interstitial H at the (131) twin boundary in C54 TiSi2, one solute atom per 0.73 nm², with a the shortest axis and c the longest
functional: RPBE
remark: not checked against measurements
segregation energy from an interstitial site in bulk TiSi2 (negative if bound) (most stable site): -0.27 eV

interstitial H at the coincidence interface of C54 TiSi2(001) with Si-terminated 3C-SiC(111), one solute atom in 0.59 nm², cells matched 3:7 at the surfaces, in-plane twist 10.7°, SiC strains 1.6% and 1%, abc setting ordered shortest to longest
functional: GGA-PBEsol
remark: not checked against measurements; an idealized interface, with no sites tried inside the SiC
segregation energy from an interstitial site in bulk TiSi2 (negative if bound) (most stable site): -0.29 eV

interstitial O at the C54-TiSi2(001)/Ti-terminated TiN(111) coincidence interface, one solute atom in 1.38 nm², cells matched 7:19 at the surfaces, in-plane twist 4.2°, TiN strains -3.1% and -3.6%, abc setting ordered shortest to longest
functional: GGA-PBEsol
remark: not checked against measurements; an idealized interface, with no sites tried inside the TiN; the host has moments that may be an artifact; the interface was relaxed in a higher electronic state
segregation energy from an interstitial site in bulk TiSi2 (negative if bound) (most stable site): -2.68 eV

interstitial H at the coincidence interface of C54 TiSi2(001) with Ru(0001), interfacial solute concentration 1 atom per 0.79 nm², surface meshes matched 1:3, azimuthal rotation 29.9°, epitaxial strains in Ru of 2% and 1.4%, Miller indices for a < b < c
functional: GGA-PBEsol
remark: not checked against measurements; an idealized interface, with no sites tried inside the Ru
segregation energy from an interstitial site in bulk TiSi2 (negative if bound) (most stable site): -0.09 eV

interstitial B at the coincidence interface of C54 TiSi2(001) with two sheets of graphene, most stable interstitial site, one solute atom per 0.59 nm², matched at 1:4 surface cells, rotated by 0.1°, graphene strained by -2.8% and -3.4%, with a the shortest axis and c the longest
functional: r2SCAN+rVV10
remark: not checked against measurements; an idealized interface, with no sites tried inside the graphene
segregation energy from an interstitial site in bulk TiSi2 (negative if bound): 0.03 eV

interstitial H at the metastable form of the coincidence interface of C54 TiSi2(001) with N-terminated wurtzite AlN(000-1), one solute atom in 0.79 nm², cells matched 4:9 at the surfaces, in-plane twist 0.1°, AlN strains 2.5% and 1.9%, abc setting ordered shortest to longest
functional: r²SCAN
remark: not checked against measurements; an idealized interface, with no sites tried inside the AlN; the clean interface may be only metastable
segregation energy from an interstitial site in bulk TiSi2 (negative if bound) (most stable site): -0.91 eV

interstitial H at the coincidence interface of C54 TiSi2(001) with Ta-terminated WC-type TaN(0001), one solute atom in 1.38 nm², cells matched 7:19 at the surfaces, in-plane twist 4.2°, TaN strains -1.2% and -1.8%, abc setting ordered shortest to longest
functional: GGA-PBEsol
remark: not checked against measurements; an idealized interface, with no sites tried inside the TaN
segregation energy from an interstitial site in bulk TiSi2 (negative if bound) (most stable site): -0.64 eV